First-principles data

1. cubic Y2O3 in Ia-3, Ge on Y's site, on the Y site with 6 O neighbours at a mean 2.28 Å, net spin 0 μB at charge +1 and 1 μB at charge 0: DD-r2SCAN (remark: one charge is never the lowest (negative U); one vibration describes it poorly; the host also self-traps holes; such values missed their lab check) emission width at 0 K (hole capture at charge 0) 0.45 eV
2. 4H-SiC in P63mc, no. 186, fluorine dopant on a carbon site next to a carbon-on-silicon antisite defect, 4H phase, S = 1/2 center at the Si h site and C k site, net charge +2 e, local symmetry close to Cs: HSE06 net spin on all the C atoms 0.69 electrons, net spin on all the F atoms 0.03 electrons, net spin on all the Si atoms 0.29 electrons
3. monoclinic ZrO2 in P21/c, no. 14, scandium dopant on a zirconium site, charge 0, spin 1/2, about C1 symmetry, nucleus: Zr with 7 O at 2.05 to 2.26 Å, 2.26 Å from the atom with the most spin: r2SCAN on HSE06 geometries (remark: a lower, rearranged state exists; the isotropic part lacks core polarization; in a test radical the isotropic part was over 25% off the all-electron value) axial ⁹¹Zr hyperfine coupling b (A∥ = a + 2b) 0.49 MHz
4. transition state of the gas-phase protolysis TaH3Cp2 + PH3 → TaH3(PH2)Cp + CpH, singlet PES: ωB97X-D3(BJ) H-C distance (forming bond) 1.29 Å, H-C Mayer bond order (forming bond) 0.53
5. the reaction chd* → cyclo[CH2CHCHCHCHCH]* + H* on Mo(110) precovered with 2.3 acac per nm², 1.75 nm² cell, acac: acetylacetonate, chd: 1,3-cyclohexadiene: rev-vdW-DF2 (remark: this method missed its lab check on clean surfaces' barriers; the layer has a lower arrangement that the search missed; any barrier to entering the layer is left out) energy of the transition state relative to the gas-phase reactant -1.27 eV
6. Ruddlesden-Popper phase Sr5Ti4O13 with 1 La-for-Sr and 1 Sc-for-Ti substitutions per 2 formula units, lowest-energy configuration found, zero stress, SG P1, ideal RP axes a ≤ b, single-domain, 0 K, strain held fixed: PBEsol (remark: the same calculation in r2SCAN+rVV10 missed its lab check; functionals disagree over twofold along one direction; the cell is polar, so this may be a frozen ferroelectric's response) mean static permittivity 104, static permittivity along a 150, static permittivity along b 123, static permittivity along c 38.3
7. w-AlN, palladium dopant on an aluminum site, charge -1, spin 1, about Cs symmetry, nucleus: N with 3 Al at 1.84 to 1.85 Å and 1 Pd at 2.13 Å, 2.13 Å from the atom with the most spin, mean of 2 alike: HSE06 net p spin on the atom (in its PAW sphere) 0.136 electrons
8. monoclinic HfO2, lithium interstitial defect next to a lutetium dopant on a hafnium site, charge +1, spin 1/2, about C1 symmetry, nucleus: Lu with 7 O at 2.18 to 2.31 Å and 1 Li at 2.60 Å, part of the defect, 2.31 Å from the atom with the most spin: DD-PBE0 on HSE06 geometries net spin on the atom (in its Voronoi cell) -0.002 electrons
9. antipolar orthorhombic (Pbca) ZrO2 with N on 3.12% of the anion sites and Cl on 3.12% of the anion sites, Zr32O60N2Cl2 cell at its equilibrium lattice parameters: r2SCAN (remark: not checked against measurements) energy relative to the polar Pca21 phase -10.3 meV per formula unit
10. gaseous S(NEt2)2, name: bis(diethylamido)sulfur: binary-encounter-Bethe (BEB) theory on Hartree-Fock orbitals with an ωB97M-V threshold (remark: not checked against measurements) total electron-impact ionization cross section at 70 eV 28.9 Å², total electron-impact ionization cross section at 100 eV 28.2 Å², total electron-impact ionization cross section at 200 eV 22.4 Å², total electron-impact ionization cross section at 500 eV 13.1 Å², total electron-impact ionization cross section at 1000 eV 7.93 Å²
11. decomposition of chemisorbed or physisorbed CH2CH2NH2 to surface-bound CHCH2NH2 and H on Co/Si-terminated CoSi2(110): harmonic transition-state theory on RPBE//rev-vdW-DF2 log10 of the forward rate constant in s⁻¹ (200 °C) 4.1, log10 of the forward rate constant in s⁻¹ (300 °C) 5.6, log10 of the forward rate constant in s⁻¹ (400 °C) 6.8, log10 of the backward rate constant in s⁻¹ (300 °C, per site at unit coverages) 7.7
12. adsorbed In5 cluster on an α-cristobalite SiO2(101) slab with areal densities of 2.4 nm⁻² for OSi(CH3)3 and 2.4 nm⁻² for OH, without surface reaction: r2SCAN+rVV10 (remark: this method missed its lab check; may include a change of the surface itself; an atom lies within the surface; rests on an intact structure that is metastable against reacting with the surface; the flat form may be barely stable, or a saddle) energy of the heaped or upright form less the flat-lying form -0.41 eV